Simulation summary

compound; system; functional; remark; result
a-HfO₂ slab with 6.7 surface OH per nm²; "reaction [C2H5O]* + Hf(MeCp)2Me(OMe) → Me* + [C2H5O]Hf(MeCp)2(OMe) (Hf(MeCp)2Me(OMe) = methoxo(methyl)bis(methylcyclopentadienyl)hafnium) at a full inhibitor layer of ethanol (bound by EtOH + OH* → C2H5O* + H2O; 5.9 per nm²), less one molecule per cell,, 1.19 nm² supercell, gas pressure 10 Pa"; transition-state theory on ωB97M-V//r2SCAN+rVV10; "not checked against measurements; from a constrained structure, not a true saddle; one patch of a glass that a learned potential made; with estimated vibrations"; log10 of the first-order rate constant for reaction of the adsorbed species, in s⁻¹, at 250 °C -15.1
bare W(110); "reaction HfI4 → HfI4* (between the inhibitors) at a full inhibitor layer of pyridine (bound by pyridine → C5H4N* + ½ H2; 4.7 per nm²), less one molecule per cell,, 1.48 nm² cell, gas at 10 Pa"; transition-state theory on rev-vdW-DF2//r2SCAN+rVV10; "not checked against measurements; from a constrained structure, not a true saddle; the inhibitors move aside, over an unknown barrier; the top may be a constrained point on the way into the layer; with estimated vibrations"; log10 of the first-order rate constant for reaction of the adsorbed species, in s⁻¹, at 250 °C 10.6
bare Cu(111) surface; "reaction [C4H9S]* + SiH(NMe2)3 → NMe2* + [C4H9S]SiH(NMe2)2 (SiH(NMe2)3 = tris(dimethylamino)silane) at a full inhibitor layer of butanethiol (bound by BuSH → C4H9S* + ½ H2; 6.1 per nm²), 1.48 nm² supercell, gas pressure 10 Pa"; transition-state theory on optB88-vdW//r2SCAN+rVV10; "not checked against measurements; a surface atom is drawn up, over an unknown barrier; an inhibitor lifts off the surface, over an unknown barrier; from a constrained structure, not a true saddle; with estimated vibrations"; log10 of the first-order rate constant for reaction of the adsorbed species, in s⁻¹, at 250 °C -32.9
amorphous SiO2 with 4.1 OH per nm²; reaction CCTBA → Co2(CO)5(C6H10)* + CO (CCTBA = dicobalt hexacarbonyl tert-butylacetylene), 1.45 nm² cell, gas at 10 Pa; transition-state theory on r2SCAN+rVV10; "this method missed its lab check on sticking probabilities; an approximate top, which may be no true saddle; an unconfirmed saddle; one patch of a glass that a learned potential made; the saddle may be that of another motion; the slab has a lower form; with estimated vibrations"; "log10 of the first-order rate constant for reaction of the adsorbed species, in s⁻¹, at 250 °C -1.9; base-10 logarithm of the reverse rate coefficient in s⁻¹ at 250 °C 9.4; log10 of the fraction of impinging molecules that react at 250 °C -11.8"